Computed values

Stillinger-Weber (force field) predicts that Cd1 Hg1 Se2 (space group P3m1) has a bulk modulus of 53 GPa.
SevenNet-0 (machine-learned potential) gives Cd1 Ga2 O6 Zn2 (space group R3m) a bulk modulus of 144 GPa.
PET-OMat-S (machine-learned potential) predicts that Co1 Ni4 Si10 (space group Immm) has a bulk modulus of 144 GPa.
r²SCAN predicts that Ga1 In1 Te2 (space group P4/mmm) has a bulk modulus of 49 GPa.
GGA-PBEsol gives Cd1 O2 Zn1 (space group Pmc2$_{1}$) a bulk modulus of 122 GPa.
PET-OMAD-S (machine-learned potential) gives Si2 V1 Zr1 (space group Pmmm) a bulk modulus of 141 GPa.
GGA-PBEsol gives Ba2 O6 Ru1 Ta1 (space group Fm$\bar{3}$m) a bulk modulus of 187 GPa.
When BP (F-43m) is measured, the bulk modulus is 169 GPa. PET-OMat-S+D3(BJ) (machine-learned potential) predicts that c-BP has a bulk modulus of 160 GPa.
Measurements on Si (Ia-3) find a bulk modulus of 117 GPa (Si-III (bc8), pressure derivative fixed at 5, compression). EDIP (force field) predicts that BC8 Si has a bulk modulus of 122 GPa.
MACE-MPA-0 (machine-learned potential) gives Ag2 As1 Ca2 Sb1 (space group Pmm2) a bulk modulus of 40 GPa.
PET-MAD-S 1.6 (machine-learned potential) gives CuAu-ordered GaAlAs$_{2}$ (space group P$\bar{4}$m2) a bulk modulus of 67 GPa.
PBE+D3(BJ) predicts that Ag1 F6 K1 Sn1 (space group F$\bar{4}$3m) has a bulk modulus of 37 GPa.